- SnGeSb2Te5 (Cm, monoclinic), Cl replacing Te (site 2 of 5), 1 in every 20 substituted: r²SCAN lattice constant a 13.71 Å, cell parameter along the b axis 6.217 Å, unit-cell edge length c 9.736 Å, average bond length at the dopant site (4 nearest neighbors) 3.154 Å, lattice volume change on a per-atom basis 0.318 %